First-principles data

r2SCAN meta-GGA run on Ba2TiRuO6 [P4/mmm], point defect F(O) (next to 2 Ru), 1 out of 18 finished: substitution energy = -1.1 eV
DFT-LDA run on Sr2SnO4 [P42/ncm], point defect Pb(Sr), 1 out of 8 (remark: doubtful: it includes the strain energy of another functional's geometry) finished: substitution energy = 4.1 eV
r2SCAN meta-GGA run on In6Al2N5P3 [P1], point defect Co(Al) (next to 1 N), 1 out of 4 finished: substitution energy = 2.4 eV
HSE06 hybrid DFT run on V4AuC2S [P-6m2], Fe substituting for V (site 2 of 2), 1 in 16 finished: substitution energy = 3.2 eV
MACE-MPA-0 (machine-learned potential) run on TiRhPdCu [Pmmm], Zr substituting for Ti, 1 in 8 finished: substitution energy = -0.2 eV
PET-OMAD-S (machine-learned potential) run on LaPd4Al [Cmmm], point defect Sc(La), 1 out of 6 finished: substitution energy = 0.5 eV
rev-vdW-DF2 run on ordered Sc2CuGa0.5Al0.5 [R-3m], point defect Pb(Al), 1 out of 4 (remark: doubtful: it includes the strain energy of another functional's geometry) finished: substitution energy = 0.3 eV
DFT (PBEsol) run on TaPd9Ga2 [P4/mmm], point defect Al(Ga), 1 out of 8 finished: substitution energy = -0.6 eV
DFT (PBEsol) run on Y4CuSeS2 [P2/m], point defect Cl(Se), 1 out of 4 finished: substitution energy = 0.6 eV
DFT (PBEsol) run on ordered Sn0.125Ge0.4375Si0.4375 [Pm], point defect Sb(Sn) (next to 3 Ge and 1 Si), 1 out of 4 finished: substitution energy = 0.4 eV
PET-OMat-S (machine-learned potential) run on AgZn2GaSe4 [Pm], point defect Br(Se) (next to 1 Ga and 3 Zn), 1 out of 16 finished: substitution energy = 0.4 eV
r2SCAN meta-GGA run on Pb3Sn2HgTe6 [Pm], point defect As(Te) (next to 5 Pb and 1 Sn), 1 out of 12 (remark: doubtful: the cells may differ in a second way, such as a distortion that only some of them made, so their differences needn't come from the stated change) finished: substitution energy = 1.0 eV